With DFT (PBE), we obtain for hexagonal HoPtSn [P-62m] (remark: 4f levels left out) a calculated electronic band gap of 0.00 eV.
Calculations on trigonal YCuZnP2 [P3m1] with DFT (PBE) yield a calculated electronic band gap of 0.00 eV.
Calculations on orthorhombic Li5BiS4 [Aem2] with r2SCAN+rVV10 yield a calculated electronic band gap of 1.25 eV.
Calculations on NaBe2F5 [Cc] with hybrid DFT (HSE06) yield a calculated electronic band gap of 9.35 eV.
With hybrid DFT (HSE06), we obtain for rhombohedral Sc2(BO3)F3 [R32] a calculated electronic band gap of 7.05 eV.
With r2SCAN+D4, we obtain for SbPCl10 [P4/n] a calculated electronic band gap of 2.41 eV.
Calculations on orthorhombic Mn2F5 [Cmcm] with r2SCAN+U yield a calculated electronic band gap of 0.73 eV.
With r2SCANh, we obtain for monoclinic ScBS3 [P21] a calculated electronic band gap of 2.70 eV.
With an optimally tuned hybrid with spin-orbit coupling, we obtain for defect chalcopyrite zinc indium selenide a calculated electronic band gap of 2.26 eV. In experiments on ZnIn2Se4 (I-4), the band gap is 1.82 eV (defect chalcopyrite, 298 K).
With hybrid DFT (HSE06), we obtain for orthorhombic Rb3ScP2 [Ibam] a calculated electronic band gap of 1.38 eV.
With hybrid DFT (HSE06), we obtain for orthorhombic La2Se3 (lanthanum(III) selenide) [Pnma] a calculated electronic band gap of 1.32 eV. Experiment gives La2Se3 (I-43d) a band gap of 2.3 eV.
Calculations on tetragonal ThMnCuSi2 [P42/mmc] with DFT (PBE) yield a calculated electronic band gap of 0.00 eV.